Simulation summary

| Compound | Space group | Case | Functional | Strain perpendicular to the (001) plane [%] |
|---|---|---|---|---|
| CoGaGe | P4/nmm | -2.4% biaxial strain in the (001) plane | PBEsol | 1.358 |
| tetragonal Hf<sub>4</sub>N<sub>4</sub>Zr | #87 | -1.5% biaxial strain parallel to (001) | r2SCAN | 1.541 |
| SrTa2O6 | P4/mmm | -1% biaxial strain in the (001) plane | HSE06 | 0.579 |
| YGe2 | I41/amd | -1% biaxial strain in the (001) plane | r2SCAN | 0.723 |
| tetragonal AgCdCuSiTe<sub>4</sub> | #82 | -0.8% biaxial strain parallel to (001) | HSE06 | 0.905 |
| tetragonal GeInPt<sub>5</sub> | #123 | -1.5% biaxial strain parallel to (001) | r2SCAN | 1.796 |
| tetragonal GaRu<sub>2</sub>Sc<sub>3</sub> | #123 | -1% biaxial strain parallel to (001) | r2SCAN | 0.971 |
| CdGeP<sub>2</sub> chalcopyrite | - | +4.5% biaxial strain parallel to (001) | HSE06 | -5.415 |
| tetragonal GeNi<sub>2</sub> | #129 | -2% biaxial strain parallel to (001) | r2SCAN | 1.722 |
| CuAlTe2 | I-42d | +3% biaxial strain in the (001) plane | HSE06 | -3.310 |
| HfSi5N8 | I-4 | +1% biaxial strain in the (001) plane | HSE06 | -1.352 |
| tetragonal Cr<sub>2</sub>Ta<sub>3</sub> | #139 | +2.4% biaxial strain parallel to (001) | r2SCAN | -2.094 |
| tetragonal Nb<sub>2</sub>RhTa<sub>3</sub> | #123 | -0.75% biaxial strain parallel to (001) | r2SCAN | 0.807 |
| Au3TaTe4 | P-42m | +1% biaxial strain in the (001) plane | r2SCAN | -0.725 |
| Hf8NiCo3 | P4/mmm | +0.75% biaxial strain in the (001) plane | r2SCAN | -0.934 |
| tetragonal B<sub>2</sub>Co<sub>2</sub>LaO<sub>3</sub>Y<sub>2</sub> | #139 | +1% biaxial strain parallel to (001) | r2SCAN | -0.850 |
| tetragonal MnPd<sub>3</sub>Zn<sub>4</sub> | #123 | +2% biaxial strain parallel to (001) | PBEsol | -2.431 |
| Hf3FeIr2 | P4/mmm | -2.4% biaxial strain in the (001) plane | r2SCAN | 2.479 |
| tetragonal BiLaS | #129 | -2.4% biaxial strain parallel to (001) | r2SCAN | 0.934 |
| tetragonal Mo<sub>3</sub>NbTa<sub>2</sub> | #139 | -1.5% biaxial strain parallel to (001) | r2SCAN | 1.214 |
| tetragonal AuFeY<sub>2</sub> | #123 | -1.5% biaxial strain parallel to (001) | PBEsol | 1.140 |
| tetragonal Ag<sub>2</sub>Ge<sub>2</sub>Sm | #139 | +1% biaxial strain parallel to (001) | PBEsol | -0.905 |
| tetragonal Cu<sub>6</sub>IrNi | #123 | +2% biaxial strain parallel to (001) | r2SCAN | -3.712 |
| HgI | I4/mmm | -1% biaxial strain in the (001) plane | HSE06+D3 | 0.154 |